{"compound": "monoclinic Bi2MnMgS4Cl2", "space_group": "C2/m, no. 12", "system": "neutral H interstitial, 30-atom simulation cell", "method": "r2SCAN meta-GGA", "remark": "not the ground state", "computed maximum bandgap in the neighbourhood of the Fermi energy [eV]": 1.142, "computed ε(lowest unoccupied) − ε(highest occupied) [eV]": 1.142}
{"compound": "orthorhombic Ag2K2GeS4", "space_group": "Fddd, no. 70", "system": "Rb on the K site, 1-in-8 replacement", "method": "HSE06 hybrid DFT", "computed maximum bandgap in the neighbourhood of the Fermi energy [eV]": 2.921, "computed ε(lowest unoccupied) − ε(highest occupied) [eV]": 2.921}
{"compound": "triclinic Cs2GeSe4", "space_group": "P-1, no. 2", "system": "neutral Se vacancy (site 1 of 3), 28-atom simulation cell", "method": "HSE06 hybrid DFT", "computed maximum bandgap in the neighbourhood of the Fermi energy [eV]": 2.430, "computed ε(lowest unoccupied) − ε(highest occupied) [eV]": 2.430}
{"compound": "GaAl3As4", "space_group": "R3m", "system": "neutral Ga-on-Al antisite (site 1 of 3), under -2% of biaxial strain in the (0001) plane ({111} on the underlying cubic axes), 32-atom cell", "method": "DFT-LDA", "computed maximum bandgap in the neighbourhood of the Fermi energy [eV]": 1.123, "computed ε(lowest unoccupied) − ε(highest occupied) [eV]": 1.123, "lab value": "undoped Ga0.25Al0.75As (alloy, F-43m): band gap 2.0 eV (300 K, indirect, Schottky barrier photoresponse)"}
{"compound": "orthorhombic ordered ZrBr0.5Cl2.5", "space_group": "Amm2, no. 38", "system": "Se on the Cl site (site 1 of 3), 1-in-20 replacement", "method": "TASK", "computed maximum bandgap in the neighbourhood of the Fermi energy [eV]": 0.212}
{"compound": "tetragonal ordered AlP0.5As0.5", "space_group": "P-4m2, no. 115", "system": "neutral As vacancy, 32-atom simulation cell", "method": "mBJ", "computed maximum bandgap in the neighbourhood of the Fermi energy [eV]": 0.534, "computed ε(lowest unoccupied) − ε(highest occupied) [eV]": 0.391}
{"compound": "rhombohedral SrB2PtO6", "space_group": "R-3, no. 148", "system": "Co on the B site, 1-in-8 replacement", "method": "TASK", "computed maximum bandgap in the neighbourhood of the Fermi energy [eV]": 1.007, "computed ε(lowest unoccupied) − ε(highest occupied) [eV]": 1.007}
{"compound": "monoclinic ordered Cd0.6Hg0.4Se0.4Te0.6", "space_group": "Cm, no. 8", "system": "In on the Cd site (next to 4 Te), 1-in-9 replacement", "method": "HSE06 hybrid DFT", "remark": "doubtful", "computed maximum bandgap in the neighbourhood of the Fermi energy [eV]": 0.526}
{"compound": "monoclinic Bi2SrO4", "space_group": "C2/m, no. 12", "system": "Cd on the Bi site (site 1 of 2), 1-in-8 replacement", "method": "HSE06 hybrid DFT", "remark": "doubtful", "computed maximum bandgap in the neighbourhood of the Fermi energy [eV]": 1.711}
{"compound": "monoclinic SrBa2B2O6", "space_group": "C2/m, no. 12", "method": "HSE06 hybrid DFT", "computed maximum bandgap in the neighbourhood of the Fermi energy [eV]": 5.345, "computed ε(lowest unoccupied) − ε(highest occupied) [eV]": 5.345}
{"compound": "CsSnFBr2", "space_group": "P-1", "method": "HISS", "computed maximum bandgap in the neighbourhood of the Fermi energy [eV]": 3.926, "computed ε(lowest unoccupied) − ε(highest occupied) [eV]": 3.926}
{"compound": "orthorhombic barium disilicide", "system": "F on the Si site (site 1 of 3), with 3.12% fluorine", "method": "HSEsol", "computed maximum bandgap in the neighbourhood of the Fermi energy [eV]": 0.680, "computed ε(lowest unoccupied) − ε(highest occupied) [eV]": 0.680, "net spin magnetic moment per cell [μ_B]": 1, "lab value": "undoped BaSi2 (orthorhombic BaSi2 type, Pnma): band gap 1.3 eV (300 K, indirect)"}